Calculated properties

ZnCoS<sub>2</sub>(1 1 2) surface (P-4m2)
functional: DFT-PBEsol
vacuum work function: 5.3 eV

Li<sub>7</sub>Si<sub>2</sub>(0001) surface (P-3m1)
functional: DFT-r2SCAN
vacuum work function: 3.1 eV

Ni<sub>3</sub>CdZn<sub>2</sub>Al<sub>12</sub>(1 0 3) surface (I4<sub>1</sub>/amd), spin-restricted
functional: DFT-r2SCAN
vacuum work function: 4.2 eV

Ti2NbC2N (P-3m1), (01-12) surface
functional: DFT-r2SCAN
vacuum work function: 3.4 eV

Rb<sub>2</sub>Cu<sub>3</sub>Se<sub>3</sub>(0 2 1) surface (Cmcm)
functional: r²SCAN+rVV10
vacuum work function: 4.0 eV

Pt<sub>2</sub>Ag<sub>5</sub>H<sub>4</sub>(0 0 1) surface (I4/mmm)
functional: r²SCAN+D4
vacuum work function: 4.5 eV

Pd<sub>5</sub>Au<sub>2</sub>In<sub>2</sub>(0 0 1) surface (Cmcm)
functional: DFT-r2SCAN
vacuum work function: 4.7 eV

TaC(10-10) surface (P6<sub>3</sub>/mmc)
functional: DFT-r2SCAN
vacuum work function: 3.7 eV
experiment: TaC (Fm-3m): work function = 3.8 eV

Ba3Pd2 (P-3m1), (01-13) surface
functional: DFT-r2SCAN
vacuum work function: 2.3 eV

Bi2Po5 (R-3m), (10-17) surface
functional: r²SCAN+D4
vacuum work function: 4.5 eV

Sc<sub>2</sub>Nb<sub>2</sub>SnC<sub>3</sub>(10-12) surface (P6<sub>3</sub>/mmc)
functional: DFT-PBEsol
vacuum work function: 3.2 eV

Co<sub>2</sub>NiPt(1 1 3) surface (P4<sub>2</sub>/mmc)
functional: DFT-r2SCAN
vacuum work function: 4.8 eV